DFT results

When triclinic Ca8Mo7O31B (P1) is calculated with r²SCAN+U, the bulk modulus is 77 GPa.